DFT results

formula; space group; case; functional; result; expt.
ScAs3S6; P1; -; r2SCAN+rVV10; volume per atom 24.6 Å^3/atom; -
monoclinic Eu3Hf3Sb4; C2/m, monoclinic; -; DFT (r2SCAN); E_form -0.87 eV atom⁻¹; -
MnAlF7; Pmmn; -; r2SCAN+U; E_form -3.06 eV atom⁻¹; -
triclinic ScTi9N9; P-1, triclinic; -; PBEsol+DMFT at 600 K; percentage of magnetic-ion-derived states at the poorer edge of the DMFT gap E_g, reported as 0 if E_g is zero or set by a wide band 0.00 %; -
rhombohedral MgScHfTiO6; R3, rhombohedral; -; DFT (r2SCAN); E_form -3.43 eV atom⁻¹; -
orthorhombic HoMnPS; Pnma, orthorhombic; -; r2SCAN+rVV10; E_form -1.52 eV atom⁻¹; -
triclinic Zn3TeSe2O4; P1, triclinic; no spin; r2SCAN+rVV10; E_form -1.12 eV atom⁻¹; -
orthorhombic Ti3Nb2Fe3Ru2Sb5; Imm2, orthorhombic; double counting: fixed, bands: r2scan, kelvin: 600; r2SCAN+DMFT at 600 K with a fixed double counting, paramagnetic; "DMFT gap in the paramagnetic phase 0.0 eV; largest long-lived local moment of the paramagnet along a single axis from dynamical mean-field theory 0.80 μ_B; max. local √⟨m_z²⟩ (DMFT) 1.80 μ_B"; -
YScMnNiIr; P21/c; no spin; DFT (r2SCAN); E_form -0.30 eV atom⁻¹; -
MnSe; P63mc; -; r2SCAN+rVV10; "crystal density 4.51 g/cc; cohesive energy per atom 3.98 eV atom⁻¹"; "MnSe (Fm-3m): density = 5.59 g/cm³; MnSe (α, Fm-3m): cohesive energy = 697.5 kJ/mol (298 K, mass spectrometry)"
orthorhombic Y12Fe2Ni2GaPb; Immm, orthorhombic; -; DFT (r2SCAN); "crystal density 5.66 g/cc; cohesive energy per atom 4.37 eV atom⁻¹; DOS at the Fermi level 0.522 per eV per atom"; -
Au2CSe; Cmcm; -; r2SCAN+rVV10; E_form 0.16 eV atom⁻¹; -